Calculated properties

* Ta2NbN3 in P-6, No. 174: r²SCAN E_form -1.38 eV per atom
* Li2SbNbS6 in R-3: PBEsol E_form -0.65 eV per atom
* Cs4GaVAs4 in I222, No. 23: PBEsol E_form -0.46 eV per atom
* BaGdCl5 in C2/c, No. 15: PBE+U E_form -2.85 eV per atom
* GaAl5As6 in P3m1, No. 156: PBE+D3(BJ) (remark: doubtful: it includes the strain energy of another functional's geometry) E_form -0.39 eV per atom
* Fe6CuSn4 in R-3m: PET-OMat-S (machine-learned potential) E_form 0.15 eV per atom
* Mo2N in R-3m, No. 166: LAK (remark: doubtful: it includes the strain energy of another functional's geometry) E_form -0.25 eV per atom [expt.: Mo2N (phase not stated): formation enthalpy = -19.5 kcal/mol (298.15 K, combustion calorimetry)]
* alpha-CdSO4 in Pmn21, No. 31: MACE-MPA-0 (machine-learned potential) E_form -1.54 eV per atom [expt.: formation enthalpy = -933.4 kJ/mol, or -1.612 eV/atom (single crystal, 298 K)]
* In3AlP2Sb2 in R3m, No. 160: PBEsol E_form -0.09 eV per atom
* AlB2Sb3 in Cmcm, No. 63: PET-OMat-S (machine-learned potential) (remark: doubtful: it includes the strain energy of another functional's geometry) E_form 0.82 eV per atom
* Al2NP in P3m1, No. 156: PET-OMat-S (machine-learned potential) E_form -0.71 eV per atom
* GaInNSb in R3m, No. 160: rev-vdW-DF2 E_form -0.10 eV per atom